| compound | space group | theory | remark | result |
|---|---|---|---|---|
| Ba₂LaTaO₆ | C2/m | r2SCAN | - | elastic constant (C44) 35.9 GPa; elastic constant (C55) 66.1 GPa; elastic constant (C66) 29.7 GPa; elastic constant (C15) 9.0 GPa; elastic constant (C25) -16.6 GPa; elastic constant (C35) -14.5 GPa |
| FeIr₂ | Cmcm | r2SCAN | - | elastic constant (C44) 182 GPa; elastic constant (C55) 196 GPa; elastic constant (C66) 176 GPa |
| InSeS | P2₁/c | r2SCAN+rVV10 | - | elastic constant (C11) 60.5 GPa; elastic constant (C12) 16.7 GPa; elastic constant (C13) 19.3 GPa; elastic constant (C22) 52.2 GPa; elastic constant (C23) 30.5 GPa; elastic constant (C33) 86.9 GPa |
| C₁₅H₁₂N₄ | P-1 | r2SCAN+rVV10 | - | elastic constant (C24) -1.2 GPa; elastic constant (C25) -2.3 GPa; elastic constant (C26) -3.9 GPa; elastic constant (C34) 0.7 GPa; elastic constant (C35) -3.8 GPa; elastic constant (C36) -1.2 GPa |
| CaRh₂B₂ | Fddd | r2SCAN | - | elastic constant (C44) 61.6 GPa; elastic constant (C55) 74.3 GPa; elastic constant (C66) 76.4 GPa |
| Nb₅S₄ | I4/m | r2SCAN | - | elastic constant (C11) 204 GPa; elastic constant (C12) 137 GPa; elastic constant (C13) 85.3 GPa; elastic constant (C33) 260 GPa; elastic constant (C44) 88.1 GPa; elastic constant (C66) 80.1 GPa |
| TmNiAl₂ | Cmcm | r2SCAN | - | elastic constant (C11) 190 GPa; elastic constant (C12) 68.7 GPa; elastic constant (C13) 91.1 GPa; elastic constant (C22) 153 GPa; elastic constant (C23) 54.4 GPa; elastic constant (C33) 175 GPa |
| LaMg₂NbN₄ | Pmn2₁ | r2SCAN | - | elastic constant (C11) 196 GPa; elastic constant (C12) 109 GPa; elastic constant (C13) 107 GPa; elastic constant (C22) 131 GPa; elastic constant (C23) 74.5 GPa; elastic constant (C33) 165 GPa |
| C₁₄H₈N₂O₆U | P-1 | r2SCAN+rVV10 | - | elastic constant (C24) 21.5 GPa; elastic constant (C25) -19.7 GPa; elastic constant (C26) -10.3 GPa; elastic constant (C34) 50.4 GPa; elastic constant (C35) -41.2 GPa; elastic constant (C36) -28.1 GPa |
| Ta₃Mn₂Rh | P4/mmm | r2SCAN | - | elastic constant (C11) 415 GPa; elastic constant (C12) 133 GPa; elastic constant (C13) 203 GPa; elastic constant (C33) 352 GPa; elastic constant (C44) 91.5 GPa; elastic constant (C66) 77.3 GPa |
| Ni3Ir2Pt2 | C2/m | r2SCAN | - | elastic constant (C11) 436 GPa; elastic constant (C12) 205 GPa; elastic constant (C13) 155 GPa; elastic constant (C22) 372 GPa; elastic constant (C23) 198 GPa; elastic constant (C33) 391 GPa |
| Ti₂VC₃ | Immm | r2SCAN | - | elastic constant (C11) 555 GPa; elastic constant (C12) 135 GPa; elastic constant (C13) 155 GPa; elastic constant (C22) 585 GPa; elastic constant (C23) 133 GPa; elastic constant (C33) 558 GPa |
| C₆H₁₂Br₂N₄NiO₂ | P2₁/c | r2SCAN+rVV10 | - | elastic constant (C44) 7.2 GPa; elastic constant (C55) 5.9 GPa; elastic constant (C66) 8.0 GPa; elastic constant (C15) 0.9 GPa; elastic constant (C25) 0.3 GPa; elastic constant (C35) -0.7 GPa |
| wolframite-type MnReO4 | P2/c | r2SCAN+U | - | elastic constant (C44) 67.7 GPa; elastic constant (C55) 70.8 GPa; elastic constant (C66) 53.0 GPa; elastic constant (C15) 5.5 GPa; elastic constant (C25) -6.6 GPa; elastic constant (C35) 12.2 GPa |
| V₆AuSn | Pm-3 | r2SCAN | - | elastic constant (C11) 257 GPa; elastic constant (C12) 69.4 GPa; elastic constant (C44) 60.4 GPa |
| Au3InBi | P21/m | r2SCAN | elastically unstable | elastic constant (C11) 105 GPa; elastic constant (C12) 81.3 GPa; elastic constant (C13) 85.5 GPa; elastic constant (C22) 102 GPa; elastic constant (C23) 79.5 GPa; elastic constant (C33) 129 GPa |